Simulation summary

| crystal | space group | case | functional | remark | result |
|---|---|---|---|---|---|
| η-manganese(II) nitride | I4/mmm | substitutional vanadium on the Mn site (5-fold site), with 16.7% vanadium | hybrid DFT (HSE06) | not the ground state; doubtful | total spin magnetic moment of the cell 17.87 μ_B; highest spin moment of any atom 3.942 μ_B |
| Hf2Ni4ZnIn | - | (10-10)-oriented film, approximately 7 Å thick | vdW-DF-cx | - | work function Φ 4.1 eV |
| Ir4CuAl5 | P4/mmm | - | DFT (PBEsol) | - | density of electronic states g(E) within roughly 0.2 eV on either side of the Fermi level 0.198 states/eV per atom; GH 111.8 GPa; Young's modulus (Voigt–Reuss–Hill average) 286.6 GPa; elastic stiffness constant C11 355.3 GPa; elastic stiffness constant C12 146.1 GPa; elastic stiffness constant C13 166.6 GPa |
| HfTiSSe3 | - | Va_Ti^0 in a sheet, 36-atom supercell, referenced to the pure elements | DFT (LDA) | doubtful: it includes the strain energy of another functional's geometry | formation energy 5.8 eV |